Computed values

## hexagonal U2RhSi3 in P6/mmm
r2SCAN meta-GGA results
magnetization M: 0.00 μ_B/atom

## tetragonal KPdCl2F in P4/mmm
r2SCAN shifted to the HSE06 gap results
refractive index perpendicular to the c axis at 589 nm: 3.84
RI at 589 nm (along c): 2.56